DFT-r2SCAN gives Sb_Ge-B_Ge in diamond-cubic Ge (at the measured lattice, charge 0) a Bader charge of Ge (mean over 3 atoms 2.7 Å from the defect's centre) of 0.12 e, a Bader charge of Ge (mean over 3 atoms 3.3 Å from the defect's centre) of -0.01 e, a Bader charge of Ge (mean over 5 atoms 4.1 Å from the defect's centre) of -0.01 e, a Bader charge of Ge (mean over 3 atoms 4.8 Å from the defect's centre) of -0.01 e, a Bader charge of Ge (mean over 3 atoms 5.2 Å from the defect's centre) of 0.00 e and a Bader charge of Ge (mean over 2 atoms 5.6 Å from the defect's centre) of -0.01 e.
DFT-r2SCAN gives vacancy-mediated Ge diffusion in RuSi in #221 (on Ru's site, paired with a vacancy of Ru) a Bader charge of Ge (at the transition state) of -0.39 e, a magnetic moment of Ge (at the transition state) of 0 μB, a relaxation volume (at the transition state) of 9.5 Å³, a shortest Ge-Si distance (at the transition state) of 2.26 Å and a shortest Ge-Ru distance (at the transition state) of 2.55 Å.
r²SCAN on r²SCAN+rVV10 geometries predicts that a surface Ge atom (bonded to 2 Si and Ge, and to C of the adsorbate; 0.5 Å below the adsorbate-free surface's top heavy atom) beside intact adsorbed hexafluorobutadiene on bare Si0.5Ge0.5(100), with buckled dimers (p(2×2)) (coverage 0.82 per nm²) (remark: one random arrangement of the alloy) has a Bader charge of Ge (ground state) of 0.11 e and a Bader charge of Ge (with the core hole, counting its charge) of -0.36 e.